compound  case  functional  remark  result
wurtzite AlN co-doped with Mg (8.33% of cation sites) and V (4.17% of cation sites)  cell and ions relaxed to zero stress, one Al₄₂Mg₄V₂N₄₈ SQS cell, single ferroelectric domain  DFT-r2SCAN  not checked against measurements  elastic stiffness constant C11 374 GPa; elastic stiffness constant C12 134 GPa; elastic stiffness constant C13 108 GPa; elastic stiffness constant C33 338 GPa; elastic stiffness constant C44 113 GPa
wurtzite AlN co-doped with Ca (4.17% of cation sites) and Sn (4.17% of cation sites)  cell and ions relaxed to zero stress, one Al₄₄Ca₂Sn₂N₄₈ SQS cell, single ferroelectric domain  DFT-r2SCAN  not checked against measurements  elastic stiffness constant C11 371 GPa; elastic stiffness constant C12 133 GPa; elastic stiffness constant C13 107 GPa; elastic stiffness constant C33 346 GPa; elastic stiffness constant C44 111 GPa
GaN (wurtzite), Sc content 33.3% of cation sites  (0001) layer biaxially strained by +1%, one quasi-random Ga₃₂Sc₁₆N₄₈ structure, one polar domain  r2SCAN+rVV10  not checked against measurements  elastic stiffness constant C11 278 GPa; elastic stiffness constant C12 136 GPa; elastic stiffness constant C13 122 GPa; elastic stiffness constant C33 210 GPa; elastic stiffness constant C44 83 GPa
wurtzite GaN with Zn on 16.7% of the cation sites and Si on 16.7% of the cation sites  stress-free, one quasi-random Ga32Zn8Si8N48 cell, single domain  DFT-PBEsol  not checked against measurements  elastic stiffness constant C11 337 GPa; elastic stiffness constant C12 128 GPa; elastic stiffness constant C13 97 GPa; elastic stiffness constant C33 374 GPa; elastic stiffness constant C44 89 GPa
Ga₀.₇₅Sc₀.₂₅N (wurtzite), B content 12.5% of cation sites  cell and ions relaxed to zero stress, one Ga₃₀Sc₁₂B₆N₄₈ SQS cell, single ferroelectric domain  DFT-r2SCAN  not checked against measurements  elastic stiffness constant C11 277 GPa; elastic stiffness constant C12 133 GPa; elastic stiffness constant C13 118 GPa; elastic stiffness constant C33 250 GPa; elastic stiffness constant C44 86 GPa
wurtzite Al0.67Sc0.33N with Mg on 2.08% of the cation sites and Hf on 2.08% of the cation sites  stress-free, one quasi-random Al30Sc16HfMgN48 cell, single domain  DFT-r2SCAN  not checked against measurements  elastic stiffness constant C11 305 GPa; elastic stiffness constant C12 147 GPa; elastic stiffness constant C13 131 GPa; elastic stiffness constant C33 203 GPa; elastic stiffness constant C44 102 GPa
polar orthorhombic (Pca21) Hf0.5Zr0.5O2 with Sc on 3.12% of the cation sites and P on 3.12% of the cation sites  stress-free, one quasi-random Hf15Zr15ScPO64 cell, single domain, axis 1 the long one and 3 along the polarization as counted from fluorite  DFT-r2SCAN  not checked against measurements  elastic stiffness constant C11 326 GPa; elastic stiffness constant C22 368 GPa; elastic stiffness constant C33 367 GPa; elastic stiffness constant C23 130 GPa; elastic stiffness constant C13 102 GPa; elastic stiffness constant C12 126 GPa
wurtzite AlN co-doped with Be (25% of cation sites) and Si (25% of cation sites)  cell and ions relaxed to zero stress, one Al₂₄Be₁₂Si₁₂N₄₈ SQS cell, single ferroelectric domain  DFT-PBEsol  not checked against measurements  elastic stiffness constant C11 387 GPa; elastic stiffness constant C12 123 GPa; elastic stiffness constant C13 102 GPa; elastic stiffness constant C33 386 GPa; elastic stiffness constant C44 119 GPa
wurtzite AlN with Be on 12.5% of the cation sites and Si on 12.5% of the cation sites  stress-free, one quasi-random Al36Be6Si6N48 cell, single domain  DFT (LDA)  not checked against measurements  elastic stiffness constant C11 401 GPa; elastic stiffness constant C12 139 GPa; elastic stiffness constant C13 111 GPa; elastic stiffness constant C33 368 GPa; elastic stiffness constant C44 118 GPa
polar orthorhombic (Pca21) HfO2 with Y on 6.25% of the cation sites and Nb on 6.25% of the cation sites  stress-free, one quasi-random Hf28Y2Nb2O64 cell, single domain, axis 1 the long one and 3 along the polarization as counted from fluorite  DFT-HSE06  not checked against measurements  elastic stiffness constant C11 354 GPa; elastic stiffness constant C22 410 GPa; elastic stiffness constant C33 402 GPa; elastic stiffness constant C23 130 GPa; elastic stiffness constant C13 100 GPa; elastic stiffness constant C12 134 GPa
wurtzite AlN with Ca on 8.33% of the cation sites and V on 4.17% of the cation sites  stress-free, one quasi-random Al42Ca4V2N48 cell, single domain  DFT-HSE06  not checked against measurements  elastic stiffness constant C11 346 GPa; elastic stiffness constant C12 135 GPa; elastic stiffness constant C13 117 GPa; elastic stiffness constant C33 306 GPa; elastic stiffness constant C44 105 GPa
polar orthorhombic (Pca21) Hf0.25Zr0.75O2 with Sr on 3.12% of the cation sites and compensating vacancies on 1.56% of the O sites  stress-free, one quasi-random Zr24Hf7SrO63 cell, single domain, axis 1 the long one and 3 along the polarization as counted from fluorite  DFT-r2SCAN  not checked against measurements  elastic stiffness constant C11 345 GPa; elastic stiffness constant C22 368 GPa; elastic stiffness constant C33 369 GPa; elastic stiffness constant C23 121 GPa; elastic stiffness constant C13 103 GPa; elastic stiffness constant C12 132 GPa
polar orthorhombic (Pca21) HfO₂ with Sc on 3.12% of the cation sites and F on 1.56% of the anion sites  zero external stress, one Hf₃₁ScO₆₃F SQS supercell, one domain, index 1 for the long axis and 3 for the polar axis, pointing along P relative to fluorite  DFT-PBEsol  not checked against measurements  elastic stiffness constant C11 390 GPa; elastic stiffness constant C22 395 GPa; elastic stiffness constant C33 388 GPa; elastic stiffness constant C23 130 GPa; elastic stiffness constant C13 117 GPa; elastic stiffness constant C12 152 GPa
wurtzite Al0.75Sc0.25N with Zn on 2.08% of the cation sites and Hf on 2.08% of the cation sites  stress-free, one quasi-random Al34Sc12HfZnN48 cell, single domain  DFT-PBEsol  not checked against measurements  elastic stiffness constant C11 305 GPa; elastic stiffness constant C12 145 GPa; elastic stiffness constant C13 129 GPa; elastic stiffness constant C33 221 GPa; elastic stiffness constant C44 95 GPa
Ce-doped o-HfO₂ (Pca2₁) at 12.5% cation substitution with clustered dopants  zero external stress, Hf₂₈Ce₄O₆₄ periodic cell, one domain, index 1 for the long axis and 3 for the polar axis, pointing along P relative to fluorite  DFT-HSE06  not checked against measurements  elastic stiffness constant C11 343 GPa; elastic stiffness constant C22 409 GPa; elastic stiffness constant C33 403 GPa; elastic stiffness constant C23 137 GPa; elastic stiffness constant C13 106 GPa; elastic stiffness constant C12 138 GPa
Sc-substituted wurtzite Zn₀.₆₇Mg₀.₃₃O (cation-site fraction 4.17%) with compensating cation vacancies (cation-site fraction 2.08%)  cell and ions relaxed to zero stress, one Zn₂₉Mg₁₆Sc₂O₄₈ SQS cell, single ferroelectric domain  DFT-HSE06  not checked against measurements  elastic stiffness constant C11 199 GPa; elastic stiffness constant C12 111 GPa; elastic stiffness constant C13 88 GPa; elastic stiffness constant C33 120 GPa; elastic stiffness constant C44 47 GPa
polar orthorhombic (Pca21) ZrO2 with Sr on 6.25% of the cation sites and Mo on 6.25% of the cation sites  stress-free, one quasi-random Zr28Sr2Mo2O64 cell, single domain, axis 1 the long one and 3 along the polarization as counted from fluorite  r2SCAN+rVV10  not checked against measurements  elastic stiffness constant C11 274 GPa; elastic stiffness constant C22 336 GPa; elastic stiffness constant C33 331 GPa; elastic stiffness constant C23 106 GPa; elastic stiffness constant C13 77 GPa; elastic stiffness constant C12 100 GPa
polar o-Hf₀.₅Zr₀.₅O₂ with 3.12% of the cations replaced by Mg and 1.56% of the O sites left vacant as compensation  film orientation (001), biaxial strain +1%, alloy model: one Zr₁₆Hf₁₅MgO₆₃ SQS, domain state: single, tensor axes: 1 = long axis, 3 = P direction from the fluorite reference  r2SCAN+rVV10  not checked against measurements  elastic stiffness constant C11 324 GPa; elastic stiffness constant C22 379 GPa; elastic stiffness constant C33 372 GPa; elastic stiffness constant C23 118 GPa; elastic stiffness constant C13 94 GPa; elastic stiffness constant C12 114 GPa
wurtzite GaN co-doped with Li (2.08% of cation sites) and Si (4.17% of cation sites)  cell and ions relaxed to zero stress, one Ga₄₅Si₂LiN₄₈ SQS cell, single ferroelectric domain  r2SCAN+rVV10  not checked against measurements  elastic stiffness constant C11 360 GPa; elastic stiffness constant C12 134 GPa; elastic stiffness constant C13 97 GPa; elastic stiffness constant C33 397 GPa; elastic stiffness constant C44 96 GPa
polar orthorhombic ZrO₂ (space group Pca2_1) with 3.12% of the cations replaced by Mg and 6.25% by Ta  zero external stress, one Zr₂₉Ta₂MgO₆₄ SQS supercell, one domain, index 1 for the long axis and 3 for the polar axis, pointing along P relative to fluorite  DFT-HSE06  not checked against measurements  elastic stiffness constant C11 333 GPa; elastic stiffness constant C22 396 GPa; elastic stiffness constant C33 391 GPa; elastic stiffness constant C23 126 GPa; elastic stiffness constant C13 91 GPa; elastic stiffness constant C12 126 GPa
wurtzite AlN co-doped with Ca (16.7% of cation sites) and Zr (16.7% of cation sites)  (0001) layer biaxially strained by -1%, one quasi-random Al₃₂Ca₈Zr₈N₄₈ structure, one polar domain  DFT-r2SCAN  not checked against measurements  elastic stiffness constant C11 272 GPa; elastic stiffness constant C12 133 GPa; elastic stiffness constant C13 117 GPa; elastic stiffness constant C33 239 GPa; elastic stiffness constant C44 74 GPa
polar orthorhombic (Pca21) Hf0.5Zr0.5O2  (101) film at +3% biaxial strain, one quasi-random Hf16Zr16O64 cell, single domain, axis 1 the long one and 3 along the polarization as counted from fluorite  r2SCAN+rVV10  not checked against measurements  elastic stiffness constant C11 239 GPa; elastic stiffness constant C22 372 GPa; elastic stiffness constant C33 366 GPa; elastic stiffness constant C23 98 GPa; elastic stiffness constant C13 52 GPa; elastic stiffness constant C12 56 GPa
GaN (wurtzite), In content 16.7% of cation sites  cell and ions relaxed to zero stress, one Ga₄₀In₈N₄₈ SQS cell, single ferroelectric domain  r2SCAN+rVV10  not checked against measurements  elastic stiffness constant C11 332 GPa; elastic stiffness constant C12 133 GPa; elastic stiffness constant C13 100 GPa; elastic stiffness constant C33 362 GPa; elastic stiffness constant C44 86 GPa
polar o-HfO₂ with 12.5% of the cations replaced by Y and 3.12% of the O sites left vacant as compensation  zero external stress, one Hf₂₈Y₄O₆₂ SQS supercell, one domain, index 1 for the long axis and 3 for the polar axis, pointing along P relative to fluorite  DFT-HSE06  not checked against measurements  elastic stiffness constant C11 328 GPa; elastic stiffness constant C22 390 GPa; elastic stiffness constant C33 393 GPa; elastic stiffness constant C23 130 GPa; elastic stiffness constant C13 102 GPa; elastic stiffness constant C12 136 GPa